crystal	symmetry	functional	remark	result
Sc₂AlVO₆	R3	r2SCAN+U	-	nearest-neighbour bond length d(Al–O) 1.88 angstrom; nearest-neighbour bond length d(V–O) 1.98 angstrom; nearest-neighbour bond length d(Sc–O) 2.04 angstrom
Ba₂Ga₂As₂P	C2/m	r2SCAN+rVV10	-	spectral reflectance R(λ) at 450 nm 39 %; spectral reflectance R(λ) at 550 nm 35 %; spectral reflectance R(λ) at 633 nm 39 %; spectral reflectance R(λ) at 650 nm 39 %
La₃Co₄Zn₂	C2/m	r2SCAN meta-GGA	-	number of electrons in occupied 3d states per Zn atom 9.9; barycentre of the filled part of the Zn 3d band referenced to the Fermi energy -7.30 eV
PdSe2	Pa-3	r2SCAN meta-GGA	-	ħω_p (intraband, unscreened) 3.50 eV; lowest bulk plasmon energy 19.92 eV; solar absorptance at zero transmittance 47 %; visible light transmittance of a 10 nm film 35 %; mean imaginary dielectric constant ε₂ due to interband transitions at wavelengths of 800 to 2500 nm 30
Ag₈ZnGa₆	R3̄	r2SCAN meta-GGA	-	volume 17.8 A^3/atom
CaMg₂NpO₆	R3	r2SCAN meta-GGA	-	calculated E_g^dir 2.22 eV; calculated band-gap energy (incl. SOC) 1.83 eV
BaZnSn₂Se₆	C2/c	r2SCAN+rVV10	-	number of electrons in occupied 5p states per Sn atom 2.0; number of electrons in occupied 4p states per Se atom 4.7; centroid of the occupied Se 4p PDOS (E_VBM = 0) -2.18 eV
KNaIn₂Br₈	I4̄m2	r2SCAN+rVV10 shifted to the HSE06 gap	-	direct-transition absorption onset at α = 1 × 10⁴ cm⁻¹ 4.04 eV; calculated absorption edge offset above E_g 0.03 eV; direct-transition absorption onset at α = 10 × 10⁴ cm⁻¹ 4.61 eV; direct absorption coefficient at 589 nm 0.00 per μm; ideal solar cell efficiency for a 0.5 μm thick absorber with direct absorption only 0.0 %
Ba₂HoRuO₆	Fm3̄m	r2SCAN meta-GGA	-	total magnetic moment μ_tot excluding 4f electrons 0.00 μB per formula unit
NdRhGe	Pnma	r2SCAN meta-GGA	metallic, and in good metals electrons carry most of the heat	Pugh's ductility index (B/G) 2.78; longitudinal elastic wave velocity (v_l) 4.17 km s⁻¹; transverse wave speed c_T 2.06 km s⁻¹; Debye sound velocity v_D 2.31 km s⁻¹; Debye temperature 254 K; κ_ph,min 0.63 W/mK
ScFeRh₂	P4/mmm	r2SCAN meta-GGA	-	Bader partial charge averaged over Sc sites 1.58 e; Bader partial charge averaged over Fe sites 0.55 e; Bader partial charge averaged over Rh sites -1.06 e
Cu₂PdSnSe₄	I4̄2m	r2SCAN meta-GGA	-	product of resistivity and electron mean free path along the least favourable axis 19.4 ×10⁻¹⁶ Ω m²
Na2(SH)Br	P21/m	r2SCAN shifted to the HSE06 gap	-	principal index of refraction at λ = 589 nm with vibration direction 34° from c 1.76; refractive index at 589 nm for light polarized along b 1.76; 589 nm refractive index along an indicatrix axis inclined at 40° to a 1.77
CuSnSbS4	Imma	r2SCAN meta-GGA	-	rigidity modulus 26.3 GPa; E-modulus 70.3 GPa; transverse contraction ratio 0.33; mass density 4.70 g/cm^3; bulk modulus B 70.5 GPa; universal anisotropy index (5G_V/G_R + K_V/K_R − 6) 0.28
CuSe3Br	Pmna	r2SCAN meta-GGA	-	valence-band separation E_v1 − E_v2 0.00 eV
C₆H₈GdNO₉S	P1̄	r2SCAN+rVV10	-	paramagnetic Curie–Weiss temperature 0.61 K